Computed values

At the r2SCAN+rVV10 level, Sn2CsBr5 (I4/mcm, #140) shows a computed Kane energy at the minimum direct band gap of 2.14 eV. According to HSE06, CuKP3 (Fmmm, #69) has a computed minimum vertical gap between the valence and conduction bands of 0.61 eV. At the a learned potential level, BaSi4 (I4/mmm, #139) shows an E(lowest other structure from search) − E(this crystal) after MLIP-only relaxation of both of -51 meV atom⁻¹. According to r2SCAN+rVV10, 6R-TaS2 (treated as non-magnetic) has an E_f of -1.20 eV/atom. When TaS2 (hexagonal) is measured, the formation enthalpy is -354 kJ/mol (298 K). At the r2SCAN+rVV10 level, α-ZrNBr shows an E_f of -1.91 eV/atom. According to r2SCAN, L12 TaRh3 (Pm-3m) has a net magnetic moment μ of 0.00 μB per atom. According to isotropic Eliashberg theory in PBEsol, Bi6Li5 (Immm, #71) has a Tc (isotropic Migdal–Eliashberg) of 2.2 K. At the r2SCAN level, RuMoP2 (P63/mmc, #194) shows a density ρ of 7.54 g cm⁻³, a signed distance to the hull of all other phases (positive above) of 94 meV atom⁻¹, a cohesive energy of 5.25 eV/atom and a N(EF) of 0.40 per eV per atom. According to r2SCAN+U, MoCrMgO4 (P4122, #91) has a volume of 11.2 Å³ per atom. According to HSE06, AgBiS2 (C2/c) has a computed minimum vertical gap between the valence and conduction bands of 1.85 eV. According to crystal optics for second-harmonic generation (r2SCAN's bands, shifted to HSE06's gap), Li6O(PO4)Br (F-43m) has a birefringence at a wavelength of 532 nm of 0.000. According to PBEsol, Si3P5 (Pm-3m, #221) has a volume of 14.8 Å³ per atom. According to r2SCAN, BiNa6TeF (F-43m, #216) has a volume of 24.6 Å³ per atom. According to PBEsol, at 300 K with vibrations, CuSi4P3 (Pmm2, #25) has a V(300 K) from PBEsol including phonons of 18.42 Å³ per atom. At the anisotropic Eliashberg theory in r2SCAN level, SnAs (I4mm, #107) shows a Tc within anisotropic Migdal-Eliashberg theory at the r2SCAN level of 0.2 K. In experiments on SnAs (NaCl structure, Fm-3m), the superconducting temperature is 3.5 K. At the r2SCAN level, Sn4Hg6Na3F23 (P1, #1) shows a computed Kane energy at the minimum direct band gap of 1.83 eV. According to r2SCAN, In4NiLa (Cmcm, #63) has an E_f of -0.49 eV/atom. At the r2SCAN level, Ti3Ni16Ru4P6 (R3m) shows a computed band gap of 0.00 eV. According to phonons alone in r2SCAN, at 300 K, TlLa3N (Pm-3m, #221) has a mean free path of conduction electrons at 300 K with the r2SCAN meta-GGA of 6.5 nm. According to r2SCAN, IrCa2H4 (I4/mmm, #139) has a ρph(300 K) along the best-conducting direction (r2SCAN) of 30.90 μΩ·cm, a resistivity anisotropy ρ_max/ρ_min (r2SCAN) of 1.24, a Ziman resistivity ρe-ph at T = 77 K (r²SCAN) of 3.45 μΩ·cm, a temperature coefficient of the phonon-limited resistivity at 300 K in r2SCAN of 0.458 % per K, a Drude mean free time of electrons at 300 K from the r2SCAN functional of 17.3 fs and a Drude plasma frequency calculated with r2SCAN of 2.93 eV. At the r2SCAN+D4 level, GeS (Cmcm) shows a net magnetic moment μ of 0.00 μB per atom. According to r2SCAN+rVV10, BiPt4Ac (F-43m, #216) has a volume of 19.9 Å³ per atom. According to PBE, Hf2RbSbS3 (Pm, #6) has a density ρ of 5.37 g cm⁻³, a signed distance to the hull of all other phases (positive above) of -20 meV atom⁻¹, a cohesive energy of 4.90 eV/atom and a N(EF) of 0.32 per eV per atom. According to r2SCAN, K3CuMo2O8 (P21/c) has a net magnetic moment μ of 0.00 μB per atom. According to the learned potential PET-MAD, at its own relaxed structure and not DFT's, RhRuZr3Sb3 (P3m1, #156) has a volume V after geometry optimisation with a machine-learned force field of 22.39 Å³ per atom, a MLFF-predicted E_form after MLFF relaxation of -0.833 eV/atom and a MLIP energy above competing phases (MLIP-relaxed structures) of 54 meV atom⁻¹. According to r2SCAN+rVV10, Li2Si6O13 (Cc) (remark: without LO-TO splitting) has an ω_max(Γ) of 1261 cm-1. At the at 1064 nm, r2SCAN carried to HSE06's gap by Miller's rule level, Si2B3O4N3 (Cm, #8) (wavelength: 1064) shows a maximum phase-matched effective nonlinear coefficient at 1064 nm of 3.08 pm/V, a nonlinear optical figure of merit d²/n³ for phase matching at 1064 nm of 2.07 pm²/V², a powder d_eff (λ = 1064 nm) of 2.33 pm/V and a max. d_SHG (all polarizations parallel, λ = 1064 nm) of 4.25 pm/V. According to HSE06+D3, ScSeBr (Cmcm) has a net magnetic moment μ of 0.00 μB per atom. At the r2SCAN+rVV10 level, Ta2SrCl12 (I-42d, #122) (treated as non-magnetic) shows a G of 3.2 GPa and a Young's modulus of 8.3 GPa. According to r2SCAN+rVV10, ThCa2As2Br2 (R-3m, #166) has a density ρ of 5.02 g cm⁻³, a signed distance to the hull of all other phases (positive above) of 6 meV atom⁻¹ and a cohesive energy of 4.73 eV/atom. According to r2SCAN, RuLa (Pnma, #62) has an electron velocity at the Fermi level of 2.34 10⁵ m/s. At the HSE06 level, Sc2MgTe2I4 (C2/m, #12) shows a computed band gap of 1.96 eV.